Ca2Nb3O8 (C2/m) | PBEsol+DMFT | largest persistent d-electron local moment in the paramagnet: 0.362 Bohr magnetons | largest unscreened (instantaneous) d-shell local moment: 1.443 Bohr magnetons
MnFe$_{4}$Al$_{3}$ (P4/mmm) | PBEsol+DMFT | largest persistent d-electron local moment in the paramagnet: 1.754 Bohr magnetons | largest unscreened (instantaneous) d-shell local moment: 2.523 Bohr magnetons